Within optB88-vdW//rev-vdW-DF2, monoclinic HfO2 (P21/c) (remark: not checked against measurements) is found to have a Gibbs formation energy at 200 °C under 1 bar O$_2$, from solid Hf, harmonic phonons of -3.445 eV per atom, a Gibbs formation energy at 300 °C under 1 bar O$_2$, from solid Hf, harmonic phonons of -3.381 eV per atom and a Gibbs formation energy at 400 °C under 1 bar O$_2$, from solid Hf, harmonic phonons of -3.318 eV per atom.
the reaction Cu(acac)2* → Cu(acac)* + acac* on Al-terminated θ-CuAl2(001) precovered with 10.9 O per nm² (1.83 nm² cell, acac: acetylacetonate) was studied in harmonic transition-state theory on RPBE//rev-vdW-DF2 (remark: the surface itself rearranges; a bond is so stretched that an adsorbate may be little more than its pieces; the layer rearranges into a higher form than its reference, and a lower one may exist; an adsorbed state may be short-lived; the layer has a lower arrangement that the search missed; counts from the reactant's rearranged layer; the top may be too high, as its layer is in a higher form than the reactant's; only an estimate, as no saddle converged; further bonds break past the saddle), where its log10 of the backward rate constant in site⁻¹ s⁻¹ at 300 °C and unit coverages equals -2.7.
Within rev-vdW-DF2, MoOBr$_2$ on the (110) surface of molybdenum precovered with 8.9 carbon atoms per nm² (1.12 nm² cell) (remark: the surface itself rearranges; the layer rearranges into a higher form than its reference, and a lower one may exist; an adsorbed state may be short-lived; the layer has a lower arrangement that the search missed; may include a further rebuilding of the surface) is found to have an adsorbate net charge from Bader charge analysis of -1.00 e, an adsorption-induced work function shift Δφ of -0.02 eV and a highest adsorbate normal-mode frequency (harmonic approximation) of 621 cm^-1.
An O atom (in C6H20HfLaN3O2; bonded to Hf and La) of the adsorbed product of the step La-O-H* + Hf(NMe2)4 → La-O-Hf(NMe2)3* + HNMe2 (earlier: LaCp3 binds at O-H and loses Cp as CpH, then H2O replaces the grafted group's Cp with OH, releasing CpH (twice)) on (101) face of alpha-cristobalite SiO$_2$ carrying 4.9 hydroxyls per square nanometre as single silanols (coverage 0.61 per nm²) was studied in r2SCAN ΔSCF on r2SCAN+rVV10 geometries (remark: its lab check passed, but had no case like this; the product may have lower forms), where its binding energy E$_b$ of the oxygen 1s level with respect to the vacuum level of the surface without adsorbates (calibrated to one measured line) equals 534.85 eV, its O 1s CLS relative to the substrate component equals -3.12 eV, its initial-state term of ΔE$_B$(O 1s) relative to the substrate line equals -1.68 eV and its ΔBE_final(O 1s) vs. substrate peak equals -1.44 eV.
Within r2SCAN, an In atom (with a share of the trapped electrons; neighbours O at 2.08, 2.20 and 2.32 Å; nearest metal Zn at 2.61 Å; 1.65 Å from the defect) at an O vacancy (charge 0; the missing O was bonded to 2 In and 2 Zn; nearest metals Zn at 1.6 Å, In at 1.7 Å, In at 2.4 Å, Zn at 2.4 Å and Zn at 3.7 Å) in amorphous In-Ga-Zn oxide (In:Ga:Zn = 2:1:3) (remark: a learned potential made the glass) is found to have an increase in s-electron count within the atomic sphere relative to the same atom without the defect of 0.17.
PtCaSi (P2$_1$/c) (r2SCAN structure, axes b < a < c) was studied in r2SCAN + SOC + Boltzmann transport with a constant mean free path (remark: the same calculation in r2SCAN missed its lab check), where its apparent carrier concentration from the magnitude of the mean Hall coefficient at 295 K equals 2.27 ×10²² cm⁻³ and its Hall mobility at 295 K normalized to a 1 nm mean free path equals 0.702 cm² V⁻¹ s⁻¹.
F on O's site in amorphous In-Zn oxide (In:Zn = 1:2) (at an O site originally bonded to Zn at 1.95 Å, In at 2.15 Å, In at 2.23 Å, Zn at 2.46 Å, In at 2.48 Å) was studied in r2SCAN (remark: a learned potential made the glass; not checked against measurements; one site in one model; in a larger cell the conduction band may take its electrons), where its (+/−) defect level below the bottom of the conduction band equals -1.55 eV.
Within LDA, rock salt Al0.67Sc0.33N with Si on 6.25% of the cation sites and compensating vacancies on 2.08% of the cation sites (stress-free, one quasi-random Al28Sc16Si3N48 cell) (remark: the same calculation in HSE06 missed its lab check) is found to have a calculated bandgap (counting any defect levels) of 1.16 eV.
the gas-phase dissociative ionization e⁻ + CoCl2(SMe2) → CoCl2 + Me2S⁺ + 2 e⁻ was studied in PBE0-D3(BJ)//ωB97X-D3(BJ) (remark: not checked against measurements), where its E$_{th}$ (thermochemical, 0 K) equals 9.50 eV.
Within r2SCAN+rVV10 with HSE06 band edges, a Ca$_\text{W}$ center in tungstenite (tungsten disulfide) (P6$_3$/mmc) (with the pure elements as reservoirs) (remark: not checked against measurements) is found to have a defect formation energy with E$_F$ halfway between the VBM and CBM of 2.07 eV and a ground-state defect charge for E$_F$ − E$_V$ = E$_g$/2 of -1 e.
The etch step (*Si)2(*SiCl)Si• + ClF3(g) → (*Si)2(*SiCl)SiF + ClF2(g) (the dangling bond taking F from ClF3) on Si(100)-(2×1), with one Cl on each dimer atom (1.18 nm² cell) was studied in RPBE//r2SCAN+rVV10 (remark: r2SCAN+rVV10 missed its lab check on barriers; a structure isn't fully relaxed; no saddle was found; other bonds change too; semilocal DFT tends to lower or remove radicals' barriers), where its overall E$_a$ (max. rise from any state to a later one, incl. desorption) equals 1.64 eV.
Within ωB97M-V//ωB97X-D3(BJ), the WCl$_5$⁺ + H$_2$O + 2e⁻ channel in electron ionization of gas-phase WCl$_5$(OH$_2$) (remark: not checked against measurements; far from the other functionals) is found to have an E$_{th}$ (thermochemical, 0 K) of 9.46 eV.
Ti(N(CH3)2)2Cl2 + AlCl2 → Ti(N(CH3)2)2Cl + AlCl3 (all species adsorbed on Al3Ti(110), Al termination) was studied in RPBE//rev-vdW-DF2, where its E$_a$ relative to separately adsorbed reactants equals 0.52 eV.
the Σ3 (55-1)/(117)[1-10] asymmetric tilt grain boundary in fcc Rh was studied in PBEsol (remark: not checked against measurements), where its work of separation per unit area equals 4.68 J/m^2.
CH$_2$CNHCH on Co/Si-terminated CoSi(100) was studied in rev-vdW-DF2, where its adsorbate net charge from Bader charge analysis equals -0.88 e, its ΔΦ$_{ads}$ at an area of 1.17 nm² per adsorbate equals -0.65 eV and its highest adsorbate normal-mode frequency (harmonic approximation) equals 3385 cm^-1.
a shorted capacitor of wurtzite AlN (0001) between Al(111) electrodes (8 cation planes thick, fcc Al strained to fit the film, abrupt single-domain model, polarized from bottom to top, with one N moved from the film's outermost layer into the electrode at the bottom interface, one per 58 Å², neutral cell, planes counted from the interface that the polarization points away from) was studied in r2SCAN+rVV10 (remark: not checked against measurements; an electrode reconstructed), where its defect-induced band shift in cation layer 1 with respect to the Fermi level equals -0.44 eV, its defect-induced band shift in cation layer 2 with respect to the Fermi level equals -0.21 eV, its defect-induced band shift in cation layer 3 with respect to the Fermi level equals -0.17 eV, its defect-induced band shift in cation layer 4 with respect to the Fermi level equals -0.13 eV, its defect-induced band shift in cation layer 5 with respect to the Fermi level equals -0.10 eV and its defect-induced band shift in cation layer 6 with respect to the Fermi level equals -0.07 eV.
An F atom (bonded to Si of the surface) of reacted NF3 (split into N2 (with N from the slab, with no bond to the surface), 2 × F (on Si) and HF (with H from the slab, with no bond to the surface)) on amorphous Si$_3$N$_4$ surface with 4.3 NH$_2$ and 4.3 NH groups per nm² (coverage 0.86 per nm²) was studied in r2SCAN on r2SCAN+rVV10 geometries (remark: one small patch, and a learned potential made the glass; the surface is metastable, as it has a lower form; other products may be lower), where its F Bader charge (ground state) equals -0.87 e, its Bader charge on F in the core-hole state, including the charge of the hole equals -0.04 e and its change in adsorbate Bader electron population from the ground state to the core-hole state (overestimates electron transfer) equals 0.21.
Within harmonic transition-state theory on rev-vdW-DF2, decomposition of adsorbed Al(CH$_2$CHCH$_2$)(CH$_3$)$_2$ to adsorbed Al(CH$_2$CHCH$_2$)(CH$_3$) and adsorbed CH$_3$ on Al/Co-terminated CoAl(110) (remark: this method missed its lab check on barriers; a bond is so stretched that an adsorbate may be little more than its pieces; the path may not begin at the reactant's pose) is found to have a log10 of the forward rate constant in s⁻¹ at 200 °C of 8.1, a log10 of the forward rate constant in s⁻¹ at 300 °C of 8.8 and a log10 of the forward rate constant in s⁻¹ at 400 °C of 9.2.
Within harmonic transition-state theory on rev-vdW-DF2, SiCl$_2$I(ads) → SiCl$_2$(ads) + I(ads) on Si-terminated NiSi$_2$(111) (remark: this method missed its lab check on barriers) is found to have a log10 of the forward rate constant in s⁻¹ at 200 °C of 5.1, a log10 of the forward rate constant in s⁻¹ at 300 °C of 6.4, a log10 of the forward rate constant in s⁻¹ at 400 °C of 7.3 and a log10 of the backward rate constant in site⁻¹ s⁻¹ at 300 °C and unit coverages of 5.8.
Within HSE06, H interstitial in amorphous Ga-Zn-O (Ga:Zn = 5:1) (mean over sites) (remark: a learned potential made the glass; probably too shallow; leaves out levels buried in the valence band, so may be too shallow) is found to have an occupied KS level of H measured from the conduction-band minimum, q = -1 of -2.79 eV.
the gas-phase reaction MoO2Cl2(py) → MoO2Cl2 + pyridine (py: pyridine) was studied in CCSD(T)//PBE0-D3(BJ), where its DH_298 (bond dissociation enthalpy) equals 81.6 kJ mol⁻¹.
Within r2SCAN on r2SCAN+rVV10 geometries, the reaction Si-O + NH3 → Si-NH2 + H-O of one molecule with one Si-O bond in amorphous Si$_4$O$_5$N$_2$ network (at one 1.61 Å bond picked as typical, with the attacked Si bonded to 3 O and 1 N, and the leaving O to 2 Si at an angle of 131° to the bond) (remark: barely checked against measurements; a learned potential made the glass; probably about 0.2 eV too low, to judge by coupled cluster on molecules; the attacked bond doesn't fully break) is found to have a transition-state energy relative to the gas-phase molecule and pristine glass of 2.12 eV and an E$_a$ (from the molecule's lowest state next to the bond) of 1.79 eV.
Within r2SCAN, interstitial B in a stack with an a-Al$_2$O$_3$ dielectric and Mo(110) top and bottom electrodes (1.6 Å from the electrode's outer plane at interface 1, 8.9×10¹³ per cm²) (remark: one site in one model) is found to have a Bader electrons gained by the electrode from the defect of -0.88, a shortest bond length of the B atom, to Al of 2.14 Å and a QTAIM atomic charge of B of -2.16 e.
a wurtzite Al$_{0.75}$Sc$_{0.25}$N(0001) film sandwiched between Si-terminated NiSi$_2$(111) electrodes under short-circuit conditions (8 cation planes thick, ordered alloy with zigzag chains of the rarer cation, fluorite-type NiSi2 strained to fit the film, abrupt single-domain model, planes counted from the interface that the polarization points away from) was studied in r2SCAN+rVV10 (remark: not checked against measurements), where its average cation Bader charge in cation layer 1 equals 2.25 e, its average cation Bader charge in cation layer 2 equals 2.26 e, its average cation Bader charge in cation layer 3 equals 2.26 e, its average cation Bader charge in cation layer 4 equals 2.26 e, its average cation Bader charge in cation layer 5 equals 2.26 e and its average cation Bader charge in cation layer 6 equals 2.26 e.
Within r2SCAN+rVV10, the reaction B-O + HF → B-F + H-O of one molecule with one B-O bond in BPSG with an atomic ratio B:P:Si = 3:2:14 (modeled as Si$_{28}$B$_6$P$_4$O$_{75}$) (at one 1.35 Å bond picked as typical, with the attacked B bonded to 3 O, and the leaving O to 1 B and 1 Si at an angle of 142° to the bond) (remark: this method missed its lab check on reaction energies; the glass is a bond-switching model) is found to have an energy of reaction from the separated gas molecule and glass, negative when energetically favored of -0.42 eV.
Within LDA, polar orthorhombic (Pca21) HfO2 with Sc on 6.25% of the cation sites and compensating vacancies on 1.56% of the O sites ((001) film at +3% biaxial strain, one quasi-random Hf30Sc2O63 cell) (remark: not checked against measurements) is found to have a cell parameter a of 5.329 Å, a b-axis lattice parameter of 5.126 Å and a c-axis length of 4.917 Å.
Within PBEsol on rescaled r2SCAN geometries, an added nitrogen atom in amorphous Ta$_{36}$Si$_{14}$N$_{50}$ (mean over cells, without zero-point energy) (remark: not checked against measurements; the glass itself settled at a site, which makes this unsure; a cell of the glass isn't fully settled; a learned potential made the glass) is found to have a ΔE$_{sol}$ per atom from N$_2$(g) at the lowest-energy site of -1.68 eV.
Within CCSD(T)//ωB97X-D3(BJ), the gas-phase dissociative ionization e⁻ + Al(tBu)Cl2 → Al(tBu)Cl + Cl⁺ + 2 e⁻ (remark: not checked against measurements) is found to have an E$_{th}$ (thermochemical, 0 K) of 17.95 eV.
Within harmonic transition-state theory on rev-vdW-DF2, breakdown of CCHCHCCHCC already adsorbed on ruthenium (10$\bar{1}$5) into CHCHC* and CCHCC* (remark: this method missed its lab check on barriers) is found to have a log10 of the forward rate constant in s⁻¹ at 200 °C of 0.6, a log10 of the forward rate constant in s⁻¹ at 300 °C of 2.8, a log10 of the forward rate constant in s⁻¹ at 400 °C of 4.4 and a log10 of the backward rate constant in site⁻¹ s⁻¹ at 300 °C and unit coverages of 2.8.
Within r2SCAN, an extra La atom in hydrogenated amorphous silicon carbide (SiC:H) with 42% H (charge +1, mean over cells) (remark: not checked against measurements; the glass is a bond-switching model; a lower path may be missing) is found to have a migration barrier over 10 Å from the lowest-energy site of 2.96 eV.
The reaction Ru(acac)2(CO)2 → Ru(acac)2(CO)* + CO (Ru(acac)2(CO)2 = bis(acetylacetonato)dicarbonylruthenium) on AlN(0001) with 3/4 ML NH$_2$ and 1/4 ML NH$_3$ on the top-layer Al atoms (1.00 nm² cell) was studied in r2SCAN+rVV10 (remark: the polar slab has an unscreened field), where its Ru-N distance of the bond formed in the reaction, in the product geometry equals 2.34 Å.
A V$_\text{Zn}$ center in zinc-blende ZnS (in its lowest form at each charge) was studied in DD-r2SCAN (remark: not checked against measurements), where its elastic dipole P at charge -2, Fermi level at the valence band maximum, with P$_{ij}$ = P δ$_{ij}$ (positive for expansion of the host) equals -4.1 eV.